Calculated properties

GeO2 (space group Pm); r²SCAN; net magnetization 0.00 μB per atom
Na3LiPt4As4S8 (space group P1); HSE06; calculated band gap 2.43 eV
CoNiSi2 (space group P21); PBEsol; ΔHf -0.63 eV atom⁻¹
Nb3WIr2Pt6 (space group Pmm2); r²SCAN; atomic volume 15.5 Å3/atom
Cs2LaSb4O12F (space group R-3); r²SCAN+rVV10; bulk modulus B 46 GPa
CaNdNiTaO6 (space group P-1), (011) slab; band alignment (HSE06, as a correction to r²SCAN+U) (remark: about 1.7 eV less on a face of like energy; 4f levels left out); HSE06 conduction band offset relative to GaAs 3.33 eV
Mo5Sb2P4 (space group P-6m2); r²SCAN; atomic volume 17.8 Å3/atom
Mn5FeCo6 (space group Cmmm); r²SCAN; ΔHf -0.14 eV atom⁻¹
Cr3MnFe4Al8Si8 (space group Cmm2), (010) slab; r²SCAN; surface energy σ 1.64 J/m²
K2PbSnI2Cl4 (space group P21/c); r²SCAN+rVV10; bulk modulus B 17 GPa
Rb10K9In(N3)20 (space group P1); r²SCAN+rVV10; ΔHf -0.21 eV atom⁻¹
ZnBe4PoTe4 (space group R3m), interstitial H; r²SCAN, against HSE06's band edges; donor CTL below the CB minimum 1.82 eV; acceptor level above the VBM 0.46 eV; depth of the defect's deepest level from the nearer band edge 0.46 eV; formation energy of interstitial H⁺ with the Fermi level at the valence band maximum (H2 gas reference) 1.66 eV
Ca3SnS4 (space group Pm-3m); r²SCAN; ΔHf -1.94 eV atom⁻¹
In4Hf3O12 (space group P-1), carriers: electrons; HSE06 with spin-orbit coupling where it matters, over all directions; electron effective mass 0.36 m_0
Ir8Zn24B (space group P-1), (111) slab, slab: large; RPBE; Cl adsorption energy (RPBE) -1.51 eV; energy of adsorption of OH (GGA-RPBE) -0.77 eV; E_ads(Cl) − E_ads(OH) (RPBE) -0.74 eV
HfW2Mo9N6 (space group Imm2); r²SCAN; rigidity modulus 121 GPa; Young's modulus (Y) 321 GPa
LiNiSn (space group P63/mmc); r²SCAN; net magnetization 0.00 μB per atom
PdTe2 (space group P-3m1); a learned potential, on slabs that it relaxed and DFT didn't; area-weighted surface energy of the Wulff shape (MLIP-relaxed slabs, no DFT relaxation) 0.58 J/m²; area fraction of the dominant facet family in the Wulff shape (MLIP-relaxed slabs, no DFT relaxation) 34 %; flatness of the equilibrium crystal shape from slabs relaxed with a machine-learning potential rather than DFT 1.52; elongation of the equilibrium crystal shape from slabs relaxed with a machine-learned potential rather than DFT 1; equilibrium morphology sphericity (slabs optimised by ML potential, not by DFT) 0.90
RbTl3Sr8BiNb11O40 (space group Pm); r²SCANh; ΔHf -2.85 eV atom⁻¹
Ru8H (space group P-1), (001) slab; RPBE; H adsorption energy (RPBE) -0.22 eV
Ir4Si (space group Cmmm); r²SCAN; net magnetization 0.00 μB per atom
MgIn2SnAs4 (space group I-4); r²SCAN+rVV10; net magnetization 0.00 μB per atom
Hg2Pd2O7 (space group Fd-3m); r²SCAN; crystallographic density Dx 9.24 g/cm³; ΔE vs. competing phases 83 meV/atom; atomisation energy per atom 2.99 eV atom⁻¹; density of states at the Fermi level 0.45 per eV per atom
ordered Sr2Sn0.5Si0.5 (space group R-3m); HSE06; ΔHf -0.52 eV atom⁻¹